Relaxed structures from a DFT study of the reaction O-SbCl2* + Se(SiMe3)2 → O-SbCl(Se(SiMe3))* + SiMe3Cl (ligand swap with a co-reactant; following O-H* + SbCl3 → O-SbCl2* + HCl; the grafted Sb is bonded to one O of the surface) on α-cristobalite SiO2(101) with 4.9 single silanols per nm²

They can include metastable forms and reference structures, such as a clean host or a free molecule. Learned potentials proposed many of the starting structures, and made any amorphous part.

A slab (Cl2H15O64SbSi32), relaxed in r2SCAN+rVV10 with the first 40 atoms held:
114
Lattice="12.8567 0 0 -2.0524 12.6918 0 0 0 27.5" pbc="T T F"
H 7.08 2.814 6
H 3.353 5.987 6
H -0.375 9.16 6
H 8.755 12.333 6
H 1.73 0.184 6.474
H 10.859 3.357 6.474
H 7.132 6.53 6.474
H 3.405 9.703 6.474
O 5.86 1.102 7.332
O 2.133 4.275 7.332
O 11.262 7.448 7.332
O 7.535 10.621 7.332
Si 6.589 2.542 7.355
Si 2.862 5.715 7.355
Si -0.866 8.888 7.355
Si 8.264 12.061 7.355
Si 2.254 0.294 7.843
O 9.266 0.518 7.774
Si 11.383 3.467 7.843
O 5.539 3.691 7.774
Si 7.656 6.64 7.843
O 1.812 6.864 7.774
Si 3.929 9.813 7.843
O 10.942 10.037 7.774
O 0 2.816 7.898
O 9.129 5.989 7.898
O 5.402 9.162 7.898
O 1.675 12.335 7.898
Si 5.232 0.017 8.345
O 2.383 1.84 8.29
Si 1.505 3.19 8.345
O 11.512 5.013 8.29
Si 10.634 6.363 8.345
O 7.785 8.186 8.29
Si 6.907 9.536 8.345
O 4.058 11.358 8.29
O 7.806 2.577 8.414
O 4.078 5.75 8.414
O 0.351 8.923 8.414
O 9.48 12.096 8.414
Si 10.775 11.236 8.848
Si 9.105 1.718 8.852
O 10.408 2.673 8.865
Si 5.38 4.894 8.852
O 6.682 5.848 8.863
Si 1.651 8.067 8.856
O 2.954 9.021 8.862
O -0.777 12.191 8.866
O 5.26 0.661 9.826
O 1.509 3.794 9.843
O 10.661 7.006 9.823
O 6.937 10.189 9.817
O 8.913 1.135 10.347
O 10.534 10.642 10.328
O 5.203 4.331 10.356
O 1.472 7.509 10.362
O 9.272 5.298 11.241
O 5.511 8.492 11.211
O 1.743 11.691 11.211
Si 4.591 0.407 11.27
Si 0.873 3.583 11.308
Si 10.008 6.74 11.269
Si 6.278 9.916 11.257
O 0.064 2.18 11.355
O 3.594 1.627 11.628
O -0.119 4.811 11.643
O 8.958 7.916 11.615
O 5.24 11.101 11.609
Si 11.064 10.81 11.845
Si 9.403 1.314 11.88
Si 5.708 4.538 11.883
Si 1.961 7.731 11.894
O -0.317 10.18 11.976
O 10.869 0.673 12.102
O 7.18 3.924 12.108
O 3.432 7.113 12.126
O -1.665 12.371 12.244
O 9.539 2.873 12.273
O 5.809 6.099 12.279
O 2.076 9.295 12.279
Si 1.19 10.646 12.329
O 5.749 0.391 12.405
Si 12.411 1.052 12.397
O 2.055 3.601 12.413
Si 8.73 4.267 12.375
O 11.171 6.792 12.392
Si 4.98 7.48 12.369
O 7.444 9.942 12.377
Si 8.746 9.059 12.748
O 8.343 0.538 12.827
Si 3.396 2.766 12.765
O 4.673 3.745 12.835
Si -0.356 5.955 12.767
O 0.917 6.943 12.848
O 10.042 10.025 12.824
Si 5.026 12.226 12.752
O 8.944 4.943 13.841
O 5.197 8.203 13.814
O 1.259 11.37 13.756
O -0.17 1.671 13.884
O 3.224 2.08 14.233
H 9.843 4.901 14.195
O -0.721 5.28 14.204
H 6.092 8.156 14.178
O 8.371 8.374 14.175
O 4.738 11.517 14.192
H 4.888 10.565 14.266
H 8.806 7.549 14.411
H 2.32 1.901 14.521
H -0.099 1.04 14.609
H -0.142 4.596 14.55
Sb 2.023 12.158 15.349
Cl -0.186 12.622 16.208
Cl 2.301 10.081 16.434

A slab (C6Cl2H33O64SbSeSi34), relaxed in r2SCAN+rVV10 with the first 40 atoms held:
141
Lattice="12.8567 0 0 -2.0524 12.6918 0 0 0 27.5" pbc="T T F"
H 7.08 2.814 6
H 3.353 5.987 6
H -0.375 9.16 6
H 8.755 12.333 6
H 1.73 0.184 6.474
H 10.859 3.357 6.474
H 7.132 6.53 6.474
H 3.405 9.703 6.474
O 5.86 1.102 7.332
O 2.133 4.275 7.332
O 11.262 7.448 7.332
O 7.535 10.621 7.332
Si 6.589 2.542 7.355
Si 2.862 5.715 7.355
Si -0.866 8.888 7.355
Si 8.264 12.061 7.355
Si 2.254 0.294 7.843
O 9.266 0.518 7.774
Si 11.383 3.467 7.843
O 5.539 3.691 7.774
Si 7.656 6.64 7.843
O 1.812 6.864 7.774
Si 3.929 9.813 7.843
O 10.942 10.037 7.774
O 0 2.816 7.898
O 9.129 5.989 7.898
O 5.402 9.162 7.898
O 1.675 12.335 7.898
Si 5.232 0.017 8.345
O 2.383 1.84 8.29
Si 1.505 3.19 8.345
O 11.512 5.013 8.29
Si 10.634 6.363 8.345
O 7.785 8.186 8.29
Si 6.907 9.536 8.345
O 4.058 11.358 8.29
O 7.806 2.577 8.414
O 4.078 5.75 8.414
O 0.351 8.923 8.414
O 9.48 12.096 8.414
Si 5.382 4.896 8.847
Si 10.775 11.236 8.849
Si 9.105 1.718 8.852
O 10.408 2.673 8.865
O 6.682 5.852 8.863
Si 1.651 8.066 8.856
O 2.954 9.02 8.862
O -0.777 12.191 8.865
O 5.259 0.645 9.832
O 1.503 3.801 9.841
O 10.664 7.005 9.824
O 6.927 10.19 9.819
O 8.907 1.138 10.346
O 5.219 4.327 10.349
O 10.541 10.642 10.33
O 1.472 7.5 10.36
O 9.267 5.304 11.246
O 5.494 8.506 11.219
Si 4.595 0.406 11.28
O 0.061 2.179 11.342
Si 0.86 3.585 11.303
Si 10.008 6.745 11.268
Si 6.269 9.927 11.263
O 1.741 11.696 11.266
O 3.599 1.638 11.606
O -0.135 4.808 11.644
O 8.959 7.923 11.608
O 5.237 11.114 11.625
Si 9.409 1.315 11.876
Si 5.716 4.548 11.873
Si 1.96 7.723 11.892
Si 11.07 10.812 11.85
O -0.316 10.175 11.991
O 10.873 0.673 12.08
O 7.182 3.931 12.132
O 3.43 7.097 12.125
O -1.657 12.375 12.243
O 9.544 2.877 12.27
O 5.819 6.11 12.264
O 2.077 9.284 12.275
O 5.757 0.415 12.411
Si 12.413 1.053 12.394
O 2.047 3.612 12.406
Si 8.737 4.268 12.379
O 11.166 6.791 12.398
Si 4.973 7.482 12.369
O 7.439 9.94 12.38
Si 1.189 10.635 12.372
Si 3.39 2.777 12.734
Si 8.745 9.062 12.745
O 8.355 0.546 12.83
O 4.663 3.762 12.81
Si -0.361 5.952 12.773
O 0.918 6.933 12.848
O 10.036 10.032 12.824
Si 5.03 12.242 12.77
O 5.184 8.187 13.824
O 1.266 11.291 13.825
O -0.194 1.668 13.881
O 8.966 4.938 13.851
O 3.244 2.082 14.197
H 9.878 4.916 14.176
O -0.726 5.287 14.213
H 6.081 8.15 14.183
O 8.378 8.361 14.168
O 4.754 11.548 14.216
H 4.872 10.593 14.289
H 8.813 7.529 14.379
H 0.065 1.036 14.565
H 2.371 2.067 14.607
H 6.188 2.115 14.56
H -0.101 4.676 14.618
H 7.774 2.762 14.988
H 4.64 4.811 15.095
H 6.3 5.393 15.16
C 6.865 2.309 15.394
Sb 1.936 12.28 15.375
H 2.363 4.474 15.664
H 7.141 1.353 15.846
C 5.472 5.01 15.768
Cl 1.694 0.012 16.074
H 1.203 3.179 16.066
C 1.722 4.064 16.446
H 5.184 5.798 16.464
Si 6.09 3.473 16.629
H 0.968 4.818 16.699
Cl 2.191 10.335 16.709
H 8.167 4.498 17.468
Se 4.439 2.225 17.667
C 7.336 3.958 17.931
Si 2.662 3.64 18.018
H 3.827 5.84 18.204
H 7.741 3.082 18.441
H 1.27 1.705 18.685
H 6.888 4.607 18.685
C 3.22 5.212 18.855
C 1.541 2.66 19.138
H 2.345 5.797 19.153
H 0.62 3.218 19.334
H 3.8 4.989 19.752
H 2.022 2.455 20.096

A slab (C6Cl2H33O64SbSeSi34), relaxed in r2SCAN+rVV10 with the first 40 atoms held:
141
Lattice="12.8567 0 0 -2.0524 12.6918 0 0 0 27.5" pbc="T T F"
H 7.08 2.814 6
H 3.353 5.987 6
H -0.375 9.16 6
H 8.755 12.333 6
H 1.73 0.184 6.474
H 10.859 3.357 6.474
H 7.132 6.53 6.474
H 3.405 9.703 6.474
O 5.86 1.102 7.332
O 2.133 4.275 7.332
O 11.262 7.448 7.332
O 7.535 10.621 7.332
Si 6.589 2.542 7.355
Si 2.862 5.715 7.355
Si -0.866 8.888 7.355
Si 8.264 12.061 7.355
Si 2.254 0.294 7.843
O 9.266 0.518 7.774
Si 11.383 3.467 7.843
O 5.539 3.691 7.774
Si 7.656 6.64 7.843
O 1.812 6.864 7.774
Si 3.929 9.813 7.843
O 10.942 10.037 7.774
O 0 2.816 7.898
O 9.129 5.989 7.898
O 5.402 9.162 7.898
O 1.675 12.335 7.898
Si 5.232 0.017 8.345
O 2.383 1.84 8.29
Si 1.505 3.19 8.345
O 11.512 5.013 8.29
Si 10.634 6.363 8.345
O 7.785 8.186 8.29
Si 6.907 9.536 8.345
O 4.058 11.358 8.29
O 7.806 2.577 8.414
O 4.078 5.75 8.414
O 0.351 8.923 8.414
O 9.48 12.096 8.414
Si 9.106 1.72 8.853
O 10.41 2.673 8.865
Si 5.381 4.895 8.85
O 6.682 5.849 8.863
Si 1.65 8.066 8.856
O 2.954 9.02 8.863
Si 10.776 11.235 8.85
O -0.778 12.192 8.866
O 5.245 0.654 9.83
O 1.51 3.796 9.842
O 10.663 7.002 9.823
O 6.939 10.184 9.819
O 10.545 10.639 10.332
O 8.913 1.159 10.355
O 5.202 4.333 10.353
O 1.464 7.504 10.36
O 9.291 5.269 11.234
O 5.503 8.476 11.197
O 1.732 11.675 11.226
Si 4.58 0.392 11.275
O 0.072 2.161 11.337
Si 0.871 3.571 11.303
Si 10.009 6.721 11.266
Si 6.27 9.901 11.252
O 3.577 1.605 11.645
O -0.132 4.787 11.643
O 8.946 7.889 11.606
O 5.222 11.079 11.596
Si 9.394 1.316 11.893
Si 5.706 4.538 11.879
Si 1.95 7.716 11.894
Si 11.056 10.796 11.859
O -0.324 10.176 12.017
O 10.864 0.681 12.112
O 7.181 3.936 12.102
O 3.423 7.097 12.117
O 9.522 2.866 12.336
O 5.804 6.098 12.288
O 2.067 9.277 12.286
O -1.682 12.358 12.262
O 5.745 0.377 12.402
Si 12.412 1.049 12.392
O 2.049 3.592 12.411
Si 8.726 4.271 12.392
O 11.172 6.786 12.388
Si 4.967 7.475 12.362
O 7.43 9.916 12.379
Si 1.19 10.634 12.356
Si 8.734 9.027 12.743
Si 5.016 12.202 12.744
O 8.347 0.493 12.809
Si 3.391 2.761 12.766
O 4.668 3.737 12.818
Si -0.365 5.934 12.767
O 0.912 6.918 12.846
O 10.021 10.004 12.82
O 8.943 5.025 13.824
O 5.174 8.216 13.801
O 1.298 11.342 13.788
O -0.159 1.693 13.867
H 9.825 4.931 14.212
O -0.737 5.254 14.2
H 6.067 8.173 14.171
O 8.375 8.31 14.161
H 4.822 10.506 14.208
O 4.723 11.468 14.173
O 3.239 2.116 14.254
H 8.712 7.415 14.288
H 2.347 1.889 14.547
H -0.216 4.506 14.505
H -0.129 1.083 14.612
H 7.882 12.634 14.77
H 6.156 5.405 14.983
H 10.741 2.808 15.255
H 4.698 4.471 15.329
Sb 2.107 12.218 15.323
Se 7.273 2.167 15.519
C 5.536 4.998 15.786
C 7.631 12.527 15.827
H 6.838 11.782 15.902
Cl -0.112 12.678 16.22
C 10.558 2.695 16.326
H 5.14 5.836 16.366
H 8.511 12.141 16.352
Cl 2.451 10.197 16.51
Si 9.178 1.46 16.599
H 10.337 3.677 16.745
H 11.483 2.333 16.788
H 8.555 5.327 16.821
Si 6.546 3.879 16.882
C 7.946 4.882 17.61
H 4.641 2.613 17.814
C 5.482 3.165 18.241
H 7.515 5.697 18.198
H 8.601 4.312 18.269
C 8.86 1.189 18.421
H 8.07 0.448 18.562
H 9.766 0.81 18.901
H 8.564 2.1 18.942
H 6.045 2.48 18.877
H 5.077 3.961 18.872

A slab (C6Cl2H33O64SbSeSi34), relaxed in r2SCAN+rVV10 with the first 40 atoms held:
141
Lattice="12.8567 0 0 -2.0524 12.6918 0 0 0 27.5" pbc="T T F"
H 7.08 2.814 6
H 3.353 5.987 6
H -0.375 9.16 6
H 8.755 12.333 6
H 1.73 0.184 6.474
H 10.859 3.357 6.474
H 7.132 6.53 6.474
H 3.405 9.703 6.474
O 5.86 1.102 7.332
O 2.133 4.275 7.332
O 11.262 7.448 7.332
O 7.535 10.621 7.332
Si 6.589 2.542 7.355
Si 2.862 5.715 7.355
Si -0.866 8.888 7.355
Si 8.264 12.061 7.355
Si 2.254 0.294 7.843
O 9.266 0.518 7.774
Si 11.383 3.467 7.843
O 5.539 3.691 7.774
Si 7.656 6.64 7.843
O 1.812 6.864 7.774
Si 3.929 9.813 7.843
O 10.942 10.037 7.774
O 0 2.816 7.898
O 9.129 5.989 7.898
O 5.402 9.162 7.898
O 1.675 12.335 7.898
Si 5.232 0.017 8.345
O 2.383 1.84 8.29
Si 1.505 3.19 8.345
O 11.512 5.013 8.29
Si 10.634 6.363 8.345
O 7.785 8.186 8.29
Si 6.907 9.536 8.345
O 4.058 11.358 8.29
O 7.806 2.577 8.414
O 4.078 5.75 8.414
O 0.351 8.923 8.414
O 9.48 12.096 8.414
Si 9.106 1.719 8.849
Si 10.774 11.236 8.849
O 10.408 2.674 8.865
Si 5.381 4.895 8.853
O 6.682 5.85 8.863
Si 1.651 8.067 8.858
O 2.955 9.02 8.862
O -0.778 12.191 8.866
O 5.248 0.656 9.83
O 1.51 3.786 9.847
O 10.659 7.007 9.823
O 6.95 10.183 9.817
O 8.909 1.136 10.341
O 10.521 10.647 10.328
O 5.214 4.336 10.359
O 1.472 7.509 10.364
O 9.279 5.29 11.24
O 5.513 8.48 11.203
Si 6.279 9.905 11.249
O 1.727 11.679 11.209
Si 4.576 0.392 11.274
Si 0.875 3.57 11.312
Si 10.008 6.737 11.268
O 0.062 2.169 11.359
O -0.119 4.799 11.641
O 8.951 7.906 11.62
O 5.234 11.09 11.576
O 3.59 1.615 11.65
Si 11.055 10.804 11.847
Si 9.399 1.308 11.872
Si 5.708 4.543 11.889
Si 1.954 7.733 11.899
O -0.331 10.165 11.963
O 10.861 0.661 12.094
O 7.182 3.933 12.128
O 3.428 7.117 12.131
O 9.534 2.865 12.281
O 5.806 6.102 12.295
O 2.062 9.294 12.288
Si 1.169 10.645 12.341
O -1.674 12.363 12.258
O 5.74 0.362 12.406
Si 12.402 1.043 12.4
O 2.05 3.586 12.424
Si 8.736 4.265 12.377
O 11.171 6.787 12.39
Si 4.975 7.483 12.371
O 7.434 9.934 12.381
Si 8.738 9.051 12.75
Si 5.026 12.204 12.727
O 8.332 0.53 12.805
Si 3.397 2.761 12.784
O 4.668 3.75 12.831
Si -0.358 5.944 12.763
O 0.914 6.932 12.848
O 10.029 10.02 12.825
O 8.975 4.941 13.844
O 5.193 8.224 13.81
O 1.215 11.375 13.758
O -0.206 1.673 13.887
H 9.893 4.941 14.152
O -0.736 5.26 14.195
H 6.088 8.185 14.175
O 8.366 8.363 14.178
H 4.91 10.522 14.225
O 4.793 11.481 14.169
O 3.267 2.111 14.267
H 8.775 7.517 14.388
H -0.183 4.543 14.515
H 12.684 1.052 14.622
H 2.395 1.836 14.575
H 6.436 1.959 14.653
H 7.2 3.485 15.1
H 8.912 0.177 15.286
Sb 2.145 12.121 15.33
H 9.742 1.728 15.415
C 6.667 2.616 15.495
H 5.717 2.963 15.909
C 9.203 0.961 15.984
Cl 2.35 9.959 16.291
H 6.735 10.779 16.302
Cl 0.01 12.663 16.345
H 5.303 9.756 16.523
H 9.895 0.542 16.716
Si 7.72 1.773 16.783
C 6.165 10.197 17.027
H 6.804 9.382 17.381
H 8.942 3.763 17.582
Se 6.302 0.287 17.845
C 8.303 3.009 18.053
H 7.46 3.522 18.519
Si 5.598 11.218 18.484
H 8.878 2.525 18.845
H 7.712 12.506 18.854
H 3.615 9.854 19.045
C 7.055 11.875 19.453
C 4.496 10.2 19.588
H 7.653 11.04 19.83
H 5.037 9.323 19.954
H 6.715 12.46 20.31
H 4.16 10.776 20.452

A slab (C6Cl2H33O64SbSeSi34), relaxed in r2SCAN+rVV10 with the first 40 atoms held:
141
Lattice="12.8567 0 0 -2.0524 12.6918 0 0 0 27.5" pbc="T T F"
H 7.08 2.814 6
H 3.353 5.987 6
H -0.375 9.16 6
H 8.755 12.333 6
H 1.73 0.184 6.474
H 10.859 3.357 6.474
H 7.132 6.53 6.474
H 3.405 9.703 6.474
O 5.86 1.102 7.332
O 2.133 4.275 7.332
O 11.262 7.448 7.332
O 7.535 10.621 7.332
Si 6.589 2.542 7.355
Si 2.862 5.715 7.355
Si -0.866 8.888 7.355
Si 8.264 12.061 7.355
Si 2.254 0.294 7.843
O 9.266 0.518 7.774
Si 11.383 3.467 7.843
O 5.539 3.691 7.774
Si 7.656 6.64 7.843
O 1.812 6.864 7.774
Si 3.929 9.813 7.843
O 10.942 10.037 7.774
O 0 2.816 7.898
O 9.129 5.989 7.898
O 5.402 9.162 7.898
O 1.675 12.335 7.898
Si 5.232 0.017 8.345
O 2.383 1.84 8.29
Si 1.505 3.19 8.345
O 11.512 5.013 8.29
Si 10.634 6.363 8.345
O 7.785 8.186 8.29
Si 6.907 9.536 8.345
O 4.058 11.358 8.29
O 7.806 2.577 8.414
O 4.078 5.75 8.414
O 0.351 8.923 8.414
O 9.48 12.096 8.414
Si 5.381 4.894 8.85
Si 10.774 11.237 8.849
Si 9.105 1.717 8.852
O 10.407 2.673 8.865
O 6.681 5.851 8.863
Si 1.651 8.067 8.856
O 2.954 9.019 8.862
O -0.775 12.188 8.866
O 5.266 0.659 9.825
O 1.517 3.791 9.845
O 10.665 7.003 9.824
O 6.928 10.185 9.821
O 8.903 1.136 10.345
O 10.52 10.656 10.332
O 5.22 4.321 10.352
O 1.467 7.511 10.362
O 9.251 5.296 11.225
O 5.487 8.505 11.221
O 1.768 11.666 11.2
Si 4.599 0.391 11.268
O 0.078 2.146 11.327
Si 0.884 3.548 11.308
Si 10.002 6.731 11.263
Si 6.272 9.922 11.265
O 3.584 1.601 11.616
O -0.119 4.771 11.649
O 8.957 7.91 11.607
O 5.244 11.108 11.634
Si 11.058 10.812 11.849
Si 9.405 1.313 11.875
Si 5.703 4.543 11.881
Si 1.942 7.724 11.899
O -0.323 10.174 11.947
O 10.871 0.678 12.079
O 3.414 7.105 12.132
O 7.172 3.938 12.158
O 9.536 2.876 12.266
O 5.798 6.107 12.264
O 2.057 9.282 12.304
Si 1.179 10.641 12.318
O -1.665 12.365 12.273
O 5.755 0.403 12.402
Si 12.411 1.049 12.406
O 2.063 3.569 12.418
Si 8.733 4.269 12.374
O 11.158 6.757 12.393
Si 4.96 7.484 12.367
O 7.441 9.927 12.383
Si 8.747 9.047 12.745
O 8.35 0.549 12.834
Si 3.406 2.728 12.762
O 4.653 3.761 12.827
Si -0.365 5.919 12.762
O 0.891 6.929 12.839
O 10.042 10.012 12.823
Si 5.029 12.241 12.773
O 1.223 11.394 13.727
O 9.001 4.949 13.835
O 5.18 8.18 13.827
O -0.248 1.681 13.891
H 9.925 4.938 14.127
O 3.261 1.957 14.179
O -0.721 5.237 14.202
H 6.081 8.133 14.179
O 8.385 8.339 14.167
O 4.744 11.554 14.221
H 8.791 7.484 14.345
H 4.872 10.6 14.301
H -0.25 4.434 14.449
H 0.296 1.178 14.511
H 6.329 2.437 14.517
H 2.646 5.201 14.514
H 5.659 5.466 14.871
H 3.471 2.436 15.018
H 7.925 2.679 15.232
H 3.649 6.441 15.278
C 2.736 5.854 15.385
H 1.898 6.558 15.35
Sb 1.828 12.123 15.406
C 6.877 2.465 15.461
H 7.271 5.688 15.551
C 6.231 5.454 15.798
H 6.833 1.471 15.913
Cl -0.422 12.45 16.161
H 0.792 3.403 16.417
Cl 2.129 9.968 16.384
H 5.845 6.237 16.453
Si 6.196 3.775 16.602
Si 2.65 4.938 17.002
Se 4.036 3.082 17.091
H 0.186 4.915 17.119
C 0.966 4.152 17.194
H 8.181 4.081 18.032
H 0.861 3.649 18.157
C 7.137 3.812 18.212
H 4.055 6.492 18.324
C 3.044 6.088 18.413
H 2.351 6.935 18.404
H 7.119 2.838 18.704
H 6.712 4.544 18.901
H 2.964 5.585 19.378

A slab (Cl2H15O64SbSi32), relaxed in r2SCAN+rVV10 with the first 40 atoms held:
114
Lattice="12.8567 0 0 -2.0524 12.6918 0 0 0 27.5" pbc="T T F"
H 7.08 2.814 6
H 3.353 5.987 6
H -0.375 9.16 6
H 8.755 12.333 6
H 1.73 0.184 6.474
H 10.859 3.357 6.474
H 7.132 6.53 6.474
H 3.405 9.703 6.474
O 5.86 1.102 7.332
O 2.133 4.275 7.332
O 11.262 7.448 7.332
O 7.535 10.621 7.332
Si 6.589 2.542 7.355
Si 2.862 5.715 7.355
Si -0.866 8.888 7.355
Si 8.264 12.061 7.355
Si 2.254 0.294 7.843
O 9.266 0.518 7.774
Si 11.383 3.467 7.843
O 5.539 3.691 7.774
Si 7.656 6.64 7.843
O 1.812 6.864 7.774
Si 3.929 9.813 7.843
O 10.942 10.037 7.774
O 0 2.816 7.898
O 9.129 5.989 7.898
O 5.402 9.162 7.898
O 1.675 12.335 7.898
Si 5.232 0.017 8.345
O 2.383 1.84 8.29
Si 1.505 3.19 8.345
O 11.512 5.013 8.29
Si 10.634 6.363 8.345
O 7.785 8.186 8.29
Si 6.907 9.536 8.345
O 4.058 11.358 8.29
O 7.806 2.577 8.414
O 4.078 5.75 8.414
O 0.351 8.923 8.414
O 9.48 12.096 8.414
Si 10.776 11.237 8.847
Si 9.105 1.719 8.852
O 10.41 2.672 8.865
Si 5.379 4.895 8.855
O 6.682 5.847 8.864
Si 1.646 8.066 8.851
O 2.955 9.014 8.865
O -0.776 12.192 8.866
O 5.272 0.659 9.827
O 1.529 3.794 9.842
O 10.667 7.009 9.82
O 6.952 10.148 9.836
O 1.411 7.5 10.345
O 10.544 10.648 10.328
O 8.911 1.148 10.351
O 5.191 4.354 10.367
O 9.295 5.278 11.221
O 1.806 11.628 11.182
Si 4.617 0.363 11.269
O 0.094 2.149 11.325
Si 0.899 3.553 11.304
Si 10.023 6.725 11.267
O 5.544 8.459 11.276
Si 6.331 9.875 11.296
O 3.594 1.554 11.647
O -0.104 4.765 11.65
O 8.969 7.889 11.631
O 5.298 11.072 11.631
Si 11.087 10.806 11.842
Si 9.413 1.32 11.881
Si 5.695 4.524 11.899
Si 1.934 7.681 11.865
O 3.4 7.019 12.001
O -0.29 10.178 11.953
O 10.88 0.674 12.082
O 7.181 3.932 12.084
O 9.539 2.875 12.299
O 2.083 9.234 12.284
Si 1.226 10.606 12.308
O -1.647 12.366 12.255
O 5.777 0.351 12.403
Si 12.423 1.043 12.379
O 2.075 3.548 12.416
Si 8.729 4.272 12.365
O 5.756 6.069 12.374
O 11.193 6.761 12.381
Si 4.912 7.447 12.366
O 7.488 9.887 12.421
O 8.367 0.536 12.833
Si 3.407 2.702 12.777
O 4.688 3.676 12.835
Si -0.354 5.907 12.772
Si 8.811 9.018 12.793
O 10.075 10.026 12.82
Si 5.066 12.206 12.756
O 0.923 6.895 12.854
O 1.311 11.356 13.722
O 8.903 4.984 13.82
O 5.006 8.254 13.781
O -0.177 1.696 13.858
H 9.798 5.003 14.185
O -0.72 5.217 14.2
O 8.665 8.334 14.245
O 4.78 11.504 14.201
O 3.244 2.027 14.251
H 8.504 7.386 14.28
H 5.026 10.574 14.293
H -0.254 4.411 14.442
H 2.347 1.803 14.527
H 4.513 7.93 14.539
H 12.617 1.097 14.609
Sb 2.132 12.055 15.327
Cl 2.495 9.896 16.256
Cl -0.034 12.443 16.289

A slab (C3ClH24O64SbSeSi33), relaxed in r2SCAN+rVV10 with the first 40 atoms held:
127
Lattice="12.8567 0 0 -2.0524 12.6918 0 0 0 27.5" pbc="T T F"
H 7.08 2.814 6
H 3.353 5.987 6
H -0.375 9.16 6
H 8.755 12.333 6
H 1.73 0.184 6.474
H 10.859 3.357 6.474
H 7.132 6.53 6.474
H 3.405 9.703 6.474
O 5.86 1.102 7.332
O 2.133 4.275 7.332
O 11.262 7.448 7.332
O 7.535 10.621 7.332
Si 6.589 2.542 7.355
Si 2.862 5.715 7.355
Si -0.866 8.888 7.355
Si 8.264 12.061 7.355
Si 2.254 0.294 7.843
O 9.266 0.518 7.774
Si 11.383 3.467 7.843
O 5.539 3.691 7.774
Si 7.656 6.64 7.843
O 1.812 6.864 7.774
Si 3.929 9.813 7.843
O 10.942 10.037 7.774
O 0 2.816 7.898
O 9.129 5.989 7.898
O 5.402 9.162 7.898
O 1.675 12.335 7.898
Si 5.232 0.017 8.345
O 2.383 1.84 8.29
Si 1.505 3.19 8.345
O 11.512 5.013 8.29
Si 10.634 6.363 8.345
O 7.785 8.186 8.29
Si 6.907 9.536 8.345
O 4.058 11.358 8.29
O 7.806 2.577 8.414
O 4.078 5.75 8.414
O 0.351 8.923 8.414
O 9.48 12.096 8.414
Si 10.776 11.238 8.845
Si 9.106 1.719 8.854
O 10.409 2.673 8.865
Si 5.38 4.895 8.852
O 6.682 5.848 8.864
Si 1.649 8.065 8.855
O 2.953 9.019 8.863
O -0.776 12.192 8.867
O 5.247 0.64 9.837
O 1.512 3.804 9.837
O 10.676 7.012 9.818
O 6.94 10.178 9.823
O 10.535 10.654 10.328
O 8.914 1.155 10.356
O 5.203 4.337 10.359
O 1.457 7.493 10.355
O 9.285 5.282 11.206
O 5.479 8.498 11.207
Si 4.601 0.401 11.296
O 0.091 2.153 11.328
Si 0.876 3.57 11.297
Si 10.013 6.728 11.253
Si 6.272 9.91 11.261
O 1.737 11.694 11.279
O -0.141 4.778 11.639
O 8.945 7.891 11.588
O 5.256 11.11 11.614
O 3.613 1.63 11.653
Si 11.055 10.807 11.848
Si 9.407 1.329 11.89
Si 5.707 4.551 11.885
Si 1.942 7.704 11.888
O -0.329 10.174 11.99
O 10.876 0.694 12.098
O 7.181 3.941 12.11
O 3.415 7.083 12.111
O 9.537 2.887 12.303
O 5.81 6.113 12.28
O 2.059 9.265 12.273
O -1.679 12.359 12.287
O 5.77 0.388 12.417
Si 12.419 1.059 12.402
O 2.059 3.611 12.398
Si 8.732 4.283 12.364
O 11.165 6.782 12.386
Si 4.953 7.48 12.36
O 7.431 9.897 12.391
Si 1.183 10.622 12.37
Si 8.743 9.017 12.736
O 8.357 0.549 12.838
Si 3.398 2.782 12.772
O 4.674 3.763 12.844
Si -0.373 5.924 12.762
O 0.902 6.911 12.844
O 10.022 10.006 12.805
Si 5.048 12.225 12.772
O 8.949 5.018 13.807
O 5.142 8.206 13.809
O 1.249 11.254 13.833
O -0.174 1.713 13.873
O 3.193 2.123 14.249
H 9.851 4.979 14.158
O -0.745 5.232 14.191
H 8.677 7.349 14.218
H 6.029 8.17 14.189
O 8.44 8.284 14.16
H 4.84 10.546 14.247
O 4.816 11.511 14.212
H -0.294 4.414 14.424
H -0.869 9.555 14.44
H 2.274 1.976 14.507
H 0.081 1.105 14.589
H 9.462 11.528 14.909
Sb 1.893 12.171 15.431
H 11.126 8.487 15.543
C -1.001 9.303 15.489
H -0.051 8.943 15.883
H 8.789 10.368 16.049
C 9.472 11.217 15.955
Se 1.587 0.011 16.339
Si -1.675 10.707 16.505
Cl 2.34 10.153 16.617
H 9.081 12.036 16.563
C -1.657 10.253 18.311
H 10.601 9.352 18.474
H -0.639 10.049 18.647
H 10.79 11.051 18.931
